Relaxed structures from a DFT study of interstitial O near the interface of amorphous HfO2 on amorphous In3GaZn2O8

They can include metastable forms and reference structures, such as a clean host or a free molecule. Learned potentials proposed many of the starting structures, and made any amorphous part.

A periodic cell (Ga20Hf80In60O321Zn40, charge +1, net moment 1 μB), relaxed in HSE06:
521
Lattice="11 11 0 -11 11 0 0 0 26.6804" pbc="T T T"
In 1.713 9.232 0.249
O 4.348 5.773 0.321
O 4.355 16.784 0.319
In 1.724 20.245 0.266
O -5.947 11.033 0.53
O 5.031 11.052 0.525
O -7.513 8.295 0.708
O 3.465 8.273 0.705
Ga 0.838 4.086 0.752
Ga 0.845 15.068 0.768
O -0.489 5.4 0.917
O -0.48 16.389 0.923
In -1.343 1.828 0.95
In -1.351 12.822 0.958
Zn 5.092 12.923 1.041
O 0.392 7.801 1.126
Zn -5.914 12.892 1.109
O 0.409 18.791 1.12
O -3.969 5.298 1.429
Zn -4.1 7.392 1.428
Zn 6.913 7.373 1.406
O 7.458 9.661 1.439
O -3.955 16.297 1.432
O -3.559 9.685 1.474
O -2.15 7.354 1.573
O -2.139 18.349 1.552
In -1.387 9.398 1.791
In -1.376 20.393 1.788
O 0.608 2.601 1.916
In 4.878 9.487 1.893
O 0.712 10.232 1.886
In -9.09 11.95 1.924
In 1.943 11.941 1.864
O 0.622 13.572 1.94
O 1.953 16.082 1.949
O 0.704 21.222 1.892
O 1.942 5.083 1.965
In -6.145 9.53 1.96
In 3.656 6.523 2.1
In 3.668 17.545 2.094
Zn 7.245 11.434 2.206
In -2.104 5.267 2.349
Zn -3.773 11.418 2.318
Ga 0.728 6.472 2.405
O -7.431 13.161 2.427
O 3.566 13.187 2.367
In -2.086 16.269 2.36
Ga 0.741 17.464 2.408
O -1.744 11.416 2.497
O 9.245 11.414 2.471
O -4.54 13.292 2.517
O 6.396 13.27 2.54
Zn -5.051 15.14 2.467
Zn 5.947 15.137 2.47
O 5.383 7.615 2.743
O -1.842 3.204 2.766
O -5.616 7.646 2.758
O -1.802 14.205 2.78
O -7.887 10.419 2.919
O 3.143 10.427 2.901
Zn 3.021 3.82 3.266
O 2.112 7.385 3.263
Zn 3.039 14.848 3.259
O 2.125 18.378 3.254
O 4.601 5.042 3.448
O 4.612 16.075 3.428
O 5.826 10.665 3.474
O -5.233 10.715 3.555
Zn 4.358 11.864 3.626
O -0.512 5.973 3.652
In 1.529 9.286 3.656
O -0.516 17.014 3.655
In 1.525 20.264 3.691
Zn -6.792 11.854 3.843
O -0.751 9.099 3.882
O -0.753 20.111 3.884
In -0.007 3.35 4
Zn -3.216 13.449 3.976
Zn 7.756 13.437 3.976
In 0.023 14.303 4.026
O -3.117 5.623 4.243
O -3.111 16.626 4.239
O 0.644 1.284 4.311
O 0.719 12.236 4.416
In -1.065 11.115 4.533
In 9.922 11.126 4.519
In -1.793 7.384 4.647
O 1.841 3.991 4.747
In -5.255 6.584 4.671
In 5.749 6.591 4.657
O 1.818 15.082 4.709
In -1.78 18.402 4.668
O -3.742 8.098 4.879
O 7.261 8.102 4.868
O -3.001 11.682 4.945
O 7.991 11.687 4.942
In -4.388 9.938 5.326
In 6.61 9.95 5.277
O 3.542 12.487 5.324
O 4.015 13.711 5.283
O -7.549 12.312 5.501
O -1.211 3.683 5.633
O 3.776 6.922 5.646
O -1.21 14.647 5.634
O -9.171 9.308 5.742
O 1.796 9.418 5.725
O -3.949 14.105 5.68
O 7.049 14.096 5.692
O 3.807 17.905 5.672
Ga -2.916 15.657 5.847
Ga -2.935 4.652 5.863
In 2.583 5.257 6.205
In -9.489 12.092 6.247
In 2.597 16.245 6.237
O -6.279 9.702 6.329
O 4.693 9.698 6.26
In 1.516 11.882 6.343
O -4.697 16.532 6.346
O -4.696 5.508 6.36
O -1.127 7.84 6.545
Ga -7.672 8.463 6.514
Ga 3.282 8.485 6.466
O 10.625 11.012 6.529
O -0.445 10.957 6.559
O -1.11 18.904 6.556
Ga -6.761 11.402 6.905
In -3.405 12.432 6.944
In 7.589 12.44 6.949
Zn -5.505 14.608 6.87
Zn 5.443 14.572 6.896
Zn 0.24 9.106 6.969
Zn 0.299 20.157 6.975
O -3.593 10.366 7.214
O 7.366 10.374 7.171
O -5.458 12.579 7.393
O 5.525 12.567 7.411
O -2.188 16.278 7.449
O 3.822 4.276 7.488
O -2.217 5.25 7.489
O 0.995 5.486 7.463
Ga 4.549 11.021 7.542
O 1 16.461 7.494
In -0.435 3.941 7.648
O 3.852 15.39 7.59
In -0.432 14.916 7.654
O 0.842 2.227 7.915
Ga -1.885 6.986 7.947
O 2.756 11.198 7.871
O -8.276 11.276 7.912
O 0.839 13.16 7.912
Ga -1.835 18.001 7.94
O -1.928 2.292 8.061
O -1.942 13.302 8.062
Zn -4.699 6.018 8.181
O 2.717 8.115 8.186
Zn -4.644 17.062 8.163
O 2.798 19.093 8.247
In -0.788 11.549 8.582
In 10.315 11.577 8.567
O -3.49 7.519 8.739
O -3.444 18.536 8.739
O -4.678 15.097 8.799
O 0.388 9.734 8.855
O 6.313 15.029 8.865
O 0.481 20.753 8.861
Zn 1.444 6.679 8.954
Zn 1.47 17.688 8.971
In -4.01 9.617 9.079
In 7.109 9.65 9.066
O 5.079 10.432 9.246
O -0.609 7.002 9.292
O -0.587 18 9.3
Zn -5.593 12.315 9.404
Zn -8.868 12.916 9.352
Zn 2.082 12.927 9.377
In 4.296 4.47 9.534
In -8.391 9.775 9.522
In 2.449 9.71 9.56
O -5.994 10.383 9.58
Zn 5.524 12.454 9.562
In 4.291 15.454 9.62
In -2.945 3.358 9.739
O 9.067 10.032 9.742
O 7.353 12.215 9.734
O -3.729 12.29 9.723
In -2.997 14.37 9.746
O -0.947 4.219 9.795
O 5.255 6.425 9.822
O -2.026 10.032 9.753
O -0.977 15.216 9.789
O -5.746 6.406 9.852
O 3.952 13.42 9.887
O -7.021 13.46 9.882
O 2.639 5.659 10.233
Ga -0.574 8.78 10.265
O 2.633 16.655 10.276
Ga -0.485 19.787 10.261
O -0.552 1.191 10.522
O -0.624 12.182 10.527
O 1.314 8.058 10.714
O -8.677 11.439 10.739
O 2.252 11.421 10.72
O 1.311 19.032 10.725
Ga -1.209 5.883 10.78
Ga -1.213 16.892 10.78
In -4.015 7.027 10.994
In 6.995 7.056 10.967
In 3.765 7.166 11.139
O 6.591 9.09 11.072
In 3.756 18.178 11.146
O 1.655 2.955 11.192
O -2.992 5.251 11.167
O -4.381 9.044 11.162
O 1.627 13.951 11.185
O -3.005 16.265 11.16
O -1.856 7.644 11.328
In -2.54 11.592 11.257
In 8.572 11.569 11.278
O -1.863 18.659 11.326
O 3.622 9.166 11.387
O -7.444 9.142 11.546
Ga -5.85 10.118 11.548
In -0.38 3.018 11.591
In -0.417 14.016 11.584
Ga 5.181 10.091 11.664
O -2.476 2.694 11.767
Zn 0.701 11.365 11.846
O -2.509 13.708 11.778
Zn -10.223 11.375 11.861
In -7.436 12.92 11.917
In 3.507 12.895 11.916
O 4.047 4.082 12.095
In 2.03 4.778 12.101
O -0.241 9.666 12.086
O 5.396 11.877 12.137
O 4.031 15.052 12.089
In 2.009 15.775 12.116
O -0.212 20.688 12.095
O -0.125 5.233 12.168
O -5.58 11.877 12.221
O -0.146 16.217 12.171
O 5.411 6.769 12.541
O -5.613 6.733 12.551
In 1.258 8.293 12.797
In 1.316 19.321 12.794
Zn -2.964 4.191 12.905
Zn -2.962 15.216 12.91
O -2.968 10.691 13.027
O 8.011 10.667 13.013
O 2.606 6.611 13.127
In -1.925 8.792 13.082
In -1.875 19.783 13.092
O -0.18 1.502 13.164
O -0.181 12.511 13.163
O 2.583 17.583 13.178
Ga 4.973 5.108 13.266
Ga 4.958 16.078 13.268
O 5.193 9.853 13.648
O -8.384 12.007 13.555
O 2.612 11.995 13.565
O -5.805 9.854 13.673
O -4.616 15.11 13.804
O 6.378 15.076 13.791
O 1.23 3.93 13.944
O -0.344 7.473 13.866
O -0.306 18.482 13.861
Zn -5.15 8.041 13.981
Zn 5.874 8.03 14.012
O 1.228 14.924 13.953
O -3.293 7.723 14.097
O 7.73 7.752 14.117
Hf -4.648 11.416 14.217
Hf 6.374 11.42 14.242
Zn -7.631 10.37 14.334
O -1.813 4.575 14.417
Hf -0.047 5.561 14.371
Zn 3.352 10.37 14.357
O -1.809 15.595 14.423
Hf -0.033 16.574 14.378
O 2.226 8.766 14.622
Hf 1.2 2.032 14.685
O -8.766 8.767 14.652
Zn -1.211 11.733 14.712
Zn 9.808 11.736 14.735
Hf 1.185 13.027 14.693
O 4.312 5.322 14.998
O 4.314 16.293 15.004
O -5.791 12.934 15.098
O 5.212 12.92 15.086
Hf 3.122 7.009 15.343
Hf 3.127 17.994 15.346
O -10.494 10.954 15.397
O 0.496 10.952 15.394
O -2.927 11.458 15.39
O 8.081 11.455 15.39
Zn -2.715 6.725 15.579
Zn -2.707 17.722 15.588
O -0.545 2.447 15.67
O -6.114 7.973 15.678
O 4.879 7.998 15.676
O -0.554 13.443 15.669
O 1.474 5.922 15.8
Hf -5.181 14.907 15.776
Hf 5.823 14.903 15.772
O 1.483 16.906 15.823
O -5.138 10.77 16.185
O 5.859 10.756 16.163
O -8.533 13.384 16.23
O 2.467 13.375 16.231
O -1.002 5.946 16.25
O -7.875 10.723 16.29
O 3.116 10.714 16.299
O -0.992 16.955 16.255
Hf -1.746 3.864 16.444
O -4.048 5.45 16.388
O -3.52 13.817 16.388
O 7.483 13.805 16.383
Hf -1.746 14.868 16.441
O -4.055 16.461 16.392
Hf -9.618 9.739 16.686
Hf 1.358 9.742 16.697
Hf -6.656 12.219 16.849
Hf 4.337 12.217 16.849
O -3.36 7.944 17.066
O 7.642 7.946 17.074
O 2.469 7.838 17.243
Hf -5.191 8.938 17.201
Hf 5.814 8.937 17.214
Hf -3.215 11.927 17.319
Hf 7.792 11.931 17.331
O -6.34 14.405 17.343
O 4.669 14.388 17.336
O 2.477 18.831 17.257
O -0.21 8.294 17.383
O -0.203 19.298 17.385
O 0.145 4.125 17.596
Hf 0.642 6.417 17.636
O 0.138 15.12 17.599
Hf 0.649 17.425 17.646
O -1.528 10.698 17.671
O 9.473 10.7 17.671
Hf 2.026 3.326 17.912
Hf 2.013 14.323 17.911
O -1.751 2.095 18.242
O -2.362 4.665 18.22
O -1.755 13.094 18.243
O -2.363 15.67 18.216
Hf -1.962 8.82 18.349
O -5.053 12.28 18.323
O 5.944 12.273 18.315
Hf -1.953 19.821 18.349
Hf -3.917 6.029 18.354
O -5.685 7.398 18.436
O 5.307 7.398 18.433
Hf -3.915 17.03 18.359
O -6.501 9.902 18.528
O 4.502 9.906 18.528
O -3.778 10.034 18.52
O 7.222 10.039 18.521
O -9.704 10.683 18.477
O 1.284 10.684 18.48
O 2.185 5.2 18.7
O -7.632 12.897 18.679
O 3.363 12.895 18.677
O 2.185 16.187 18.71
O 0.903 2.148 19.122
O 0.898 13.146 19.128
Hf -0.504 0.579 19.231
Hf -0.519 11.581 19.235
O -5.019 15.819 19.334
O 5.983 15.811 19.327
Hf -0.937 3.694 19.436
Hf -7.365 8.158 19.409
Hf 3.631 8.163 19.411
Hf -5.753 14.004 19.45
Hf 5.243 14 19.447
Hf -0.945 14.694 19.436
O -0.306 5.895 19.503
O -2.649 7.198 19.5
O -0.305 16.894 19.505
O -2.647 18.204 19.504
O 1.521 7.743 19.755
O 1.522 18.737 19.756
O -0.98 9.503 20
Hf -5.1 10.705 20.032
Hf 5.897 10.708 20.037
O -0.972 20.506 19.998
Hf -8.494 11.689 20.092
Hf 2.496 11.694 20.096
O -4.168 13.45 20.514
O 6.829 13.439 20.508
Hf 1.539 5.799 20.632
Hf 1.54 16.795 20.637
O -1.159 1.958 20.701
O -2.276 4.51 20.734
O 3.636 6.568 20.656
O -8.275 9.73 20.749
O -6.478 12.044 20.726
O 4.516 12.047 20.723
O -1.17 12.962 20.705
O -2.284 15.518 20.727
O 3.638 17.562 20.654
O 2.72 9.735 20.75
O -5.927 9.036 20.908
O 5.068 9.034 20.905
O 0.498 4.008 21.028
O -10.354 11.203 21.002
O 0.636 11.204 21.004
O 0.488 15.01 21.035
Hf -1.69 6.353 21.14
Hf -1.686 17.355 21.14
Hf 0.711 9.092 21.195
O -6.696 14.695 21.151
O 4.308 14.695 21.151
Hf 0.717 20.089 21.194
O -3.675 10.643 21.384
O 7.321 10.634 21.39
O -8.689 12.938 21.718
O 2.302 12.94 21.72
O 0.116 6.993 21.878
O 0.119 17.997 21.881
Hf -3.499 14.493 21.999
Hf 7.49 14.492 21.993
Hf 0.331 2.16 22.076
O -2.946 7.619 22.098
Hf 0.316 13.163 22.081
O -2.941 18.616 22.107
Hf 4.402 5.497 22.228
Hf 4.402 16.502 22.232
O -4.58 5.216 22.386
O -4.579 16.213 22.394
O 2.266 5.645 22.531
O 2.266 16.648 22.534
Hf 3.904 9.146 22.602
Hf -7.09 9.156 22.605
Hf -2.783 9.532 22.667
Hf 8.216 9.529 22.674
Hf -6.835 13.159 22.655
Hf 4.157 13.16 22.652
O 1.967 8.571 22.825
O -0.768 9.41 22.798
O 1.973 19.577 22.825
O -0.769 20.415 22.797
O -2.13 5.372 23.078
O 4.219 11.043 23.114
O -6.783 11.052 23.124
O -2.124 16.362 23.075
O -2.108 2.623 23.279
O -6.199 7.385 23.266
O 4.795 7.375 23.271
O -4.794 13.368 23.26
O 6.198 13.366 23.259
O -2.091 13.623 23.281
O 4.048 4.06 23.636
O 4.037 15.058 23.634
O 0.61 0.689 23.718
O 0.597 11.689 23.716
O 0.43 3.258 23.813
Hf -3.722 6.594 23.796
Hf 1.354 6.87 23.819
O 0.434 14.262 23.821
Hf -3.713 17.579 23.801
Hf 1.362 17.879 23.823
O -2.374 10.919 24.249
O 7.288 8.638 24.272
O -3.709 8.652 24.266
O 8.623 10.915 24.263
Hf -1.275 4.22 24.548
O -7.78 12.843 24.564
O 3.214 12.829 24.554
Hf -1.273 15.226 24.56
Hf -0.48 10.259 24.688
Hf -3.452 12.709 24.676
Hf 7.536 12.715 24.678
Hf -0.469 21.255 24.686
O -7.233 9.219 24.845
O 3.761 9.208 24.84
O -0.059 5.918 24.91
O -4.85 11.204 24.945
O 6.15 11.195 24.942
O -0.047 16.918 24.91
O -5.231 5.821 24.992
O 5.779 5.816 25.006
O 2.816 6.314 25.044
O 2.826 17.318 25.041
O 0.592 8.51 25.236
Hf 1.176 12.913 25.25
O 0.613 19.518 25.238
Hf 1.179 1.913 25.256
Hf -6.859 11.134 25.268
Hf 4.14 11.125 25.251
O -2.948 3.514 25.489
O -2.579 6.252 25.484
O -2.95 14.512 25.487
O -2.561 17.239 25.479
Hf 3.858 4.335 25.605
Hf -6.492 7.409 25.586
Hf 4.498 7.391 25.576
Hf 3.85 15.357 25.598
Hf -3.692 9.905 26.081
Hf 7.324 9.889 26.058
O -0.145 0.585 26.188
O -0.392 3.134 26.207
O -1.691 9.159 26.219
O -0.14 11.582 26.191
O -0.389 14.128 26.22
O -1.678 20.149 26.201
O 2.171 3.519 26.285
Zn -4.227 4.708 26.297
O 5.297 14.202 26.342
O 2.18 14.503 26.291
Zn -4.235 15.681 26.311
Hf -0.972 7.114 26.362
O -5.72 14.185 26.392
Hf -0.956 18.111 26.367
O -8.615 11.303 26.501
O 2.382 11.281 26.478
O -4.941 8.315 26.561
O 6.028 8.331 26.572
O -3.031 11.972 26.63
O 7.947 11.978 26.648
